Simulation summary

We ran DFT-r2SCAN on Cd substituting for Mg (site 1 of 4) in Mg9In2Sn (P4/mmm) (1 in 36) and found that its substitutional energy is 0.18 eV.
When NaSr2InBr6 (R3) is calculated with DD-RSH-CAM, the theoretical widest band gap in the vicinity of the Fermi level is 5.433 eV and the theoretical HOMO-LUMO gap is 5.433 eV.
We ran r²SCAN+SOC on a neutral Sr vacancy (16-fold site) in Sr5Al5Sn (P-6m2) (44-atom cell, from the pure elements) and found that its formation energy E_f is 1.60 eV.
When a Ge substitutional on Ga in Y4Cu2ZnGa (R-3m) (1 out of 4) is calculated with DFT-r2SCAN, the mean density of states in a window of roughly ±0.4 eV centred on E_F is 0.686 states/eV per atom.
We ran DFT-PBEsol on the neutral B interstitial in PdAu3Cu2In3 (P-62m) (supercell size: 27 atoms, reference: pure elements) (remark: doubtful) and found that its formation energy E_f is 1.56 eV.
We ran DFT (LDA) on a neutral missing Au atom in TiNi4Au (F-43m) (supercell size: 24 atoms, reference: pure elements) (remark: doubtful: it includes the strain energy of another functional's geometry) and found that its formation energy E_f is 2.99 eV.
We ran DFT-r2SCAN on Hf3Co6B3SiGe2 (Fmm2) and found that its mean nearest-neighbour (NN) distance of germanium for a coordination number of 5 is 2.274 Å.
When the (11-20) surface of BaOsF6 (R-3) (3.7 Å film) is calculated with r²SCAN+D3(BJ)-ATM, the net spin moment is 0.25 Bohr magnetons per atom.